When the transition state in the aqueous oxidation of the Ge-Ge bond of Ge(GeH3)2F-GeH3 (a cluster model of germanium) by peracetic acid (3 further explicit waters, etchant at 1 mol/L, one-step oxidation; at this point: 3 Ge-O bonds form, Ge-Ge breaks, O-O breaks and H transfer) is calculated with ωB97M-V/SMD//B3LYP-D4 (remark: probably too high, as this functional overestimates saddles with a long O-O bond), the Ge-Ge Wiberg bond order (bond to the leaving group) is 0.68, the intrinsic atomic orbital charge on the central Ge is 0.60 e and the intrinsic atomic orbital charge on the leaving Ge is 0.32 e.
When w-Ga0.75Sc0.25N:B with B at 2.08% of cation sites (relaxed lattice parameters and positions (zero stress), one Ga35Sc12BN48 SQS, no configurational averaging) is calculated with HSE06 (remark: not checked against measurements), the static permittivity perpendicular to c (at fixed strain) is 10.16 and the static permittivity along c (at fixed strain) is 12.35.
We ran harmonic transition-state theory on optB88-vdW//rev-vdW-DF2 on the reaction Ru(dmbd)(CO)3* → Ru(CH3C(CH)C(CH2)CH3)(CO)3* + H* on Ru(0001) precovered with 7.5 O per nm² (1.59 nm² cell, dmbd: 2,3-dimethylbutadiene) (remark: the same calculation in rev-vdW-DF2 missed its lab check on clean surfaces' barriers; may be too fast, as any rise to the separated fragments isn't counted) and found that its log10 of the reaction probability per collision from the gas (300 °C, if the layer doesn't block it) is 0.0.
We ran rev-vdW-DF2 on CH3NH2 adsorbed on Si-terminated ZrSi2(021) (axes c < a < b) and found that its shortest bond from adsorbate N to surface Zr is 2.45 Å, its C-H bond length within the adsorbate is 1.10 Å, its C-N bond length within the adsorbate is 1.48 Å and its N-H bond length within the adsorbate is 1.03 Å.
We ran harmonic transition-state theory on rev-vdW-DF2 on Si2H6* → SiH3SiH2* + H* on Mo(110) precovered with 7.1 F/nm² (surface cell area 1.12 nm²) (remark: this method missed its lab check on clean surfaces' barriers; the barrier may be far too high, as the path may not begin at the reactant's lowest pose; the layer rearranges into a higher form than its reference, and a lower one may exist) and found that its log10 of the reaction probability per collision from the gas (300 °C, if the layer doesn't block it) is 0.0.
When a Ga atom (bonded to 4 O at 1.83 to 1.88 Å) in amorphous phase of In-Ga-Zn-O with 1:3:6 cation stoichiometry (defect-free quenched configuration #3) is calculated with HSE06 on r2SCAN geometries (remark: such values missed their lab check; a learned potential made the glass), the quadrupole coupling C_Q of ⁷¹Ga is 9.6 MHz.
We ran r2SCAN on interstitial H in amorphous InGaZnO4 of low density (5.53 g/cm³) (charge -1, as a hydroxyl whose O is bonded to Zn at 1.91 Å, Zn at 1.97 Å, with the next O 1.59 Å from H) (remark: a learned potential made the glass; this method's wavenumbers just missed their lab check) and found that its harmonic O-H stretch wavenumber is 2978 cm-1, its O-H bond length is 1.002 Å and its Bader charge of H is 0.63 e.
We ran HSE06 on an interstitial C atom (C_{i}) in beta-silicon nitride (net spin moment: 1 μB for charge -3, 0 μB for charge -4, metastable defect configuration for charge -3) (remark: one charge is never the lowest (negative U); the same atoms are lower as another defect; an unsure charge correction; such energies were too low in their lab check) and found that its vertical emission energy if radiative (electron capture at charge -3) is 0.25 eV, its vertical photoionization energy (electron release from charge -4) is 3.02 eV, its vertical emission energy if radiative (hole capture at charge -4) is 2.75 eV and its vertical photoionization energy (hole release from charge -3) is 5.52 eV.
We ran PBEsol + non-self-consistent spin-orbit coupling on rescaled r2SCAN geometries on a freestanding 3.11-nm-thick (111)-oriented thin film of iridium in Fm-3m (thickness 14 ML, temperature 300 K, current direction [1-21]) (remark: not checked against measurements) and found that its ballistic conductance per width (Fermi level shifted by -0.2 eV) is 64.6 G₀/nm, its ballistic conductance per width (Fermi level shifted by -0.1 eV) is 64.5 G₀/nm, its ballistic conductance per width (Fermi level shifted by +0.1 eV) is 63.4 G₀/nm and its ballistic conductance per width (Fermi level shifted by +0.2 eV) is 63.7 G₀/nm.
When an O atom (bonded to 2 In and 1 Ga at 1.84 to 2.18 Å) in amorphous phase of In-Ga-Zn-O with 4:2:3 cation stoichiometry (defect-free quenched configuration #5) is calculated with LAK on r2SCAN geometries (remark: such values missed their lab check; a learned potential made the glass), the quadrupole coupling C_Q of ¹⁷O is 5.36 MHz.
When OH adsorbed on hydroxylated α-Al2O3(0001), with 15.3 bridging OH per nm² (coverage 0.73 per nm², reacted: OH2 (with H from the surface, unbound)) is calculated with rev-vdW-DF2//r2SCAN+rVV10 (remark: not checked against measurements; other products may be lower), the reactive adsorption energy from the gas (negative if exothermic) is -1.16 eV.
We ran r2SCAN on the coherent twin boundary on (112) in Ta in Im-3m (after sliding sideways from the ideal structure) (remark: rough) and found that its expansion normal to the fault is 0.04 Å.